First-principles data

r2SCAN+U gives FeTi₂O₂(PO₄)₂ (P2₁/c) a K/G of 2.12, a longitudinal acoustic velocity of 6.76 km s⁻¹, a shear sound velocity of 3.64 km s⁻¹, a mean sound velocity vm of 4.06 km s⁻¹, a Debye temperature (ΘD) of 533 K and a glass limit of κ_lat of 1.5 W/m-K.